Computed values

Formula	Space group	System	Method	Result
Ba4F4ICl3	I4mm	-	GGA-PBEsol	electron effective mass m* 0.53 m0
AuSe	C2/m	(010) surface, 3.7 Å film	revPBE	density of states N(E) averaged over approximately EF ± 0.2 eV 0.211 states/eV per atom